Simulation summary

ωB97X-D3(BJ) run on gaseous MnF2⁺, quintet, cation of: manganese difluoride finished: distance from central Mn to ligand F = 1.669 Å, angle subtended at Mn by two F atoms = 109 deg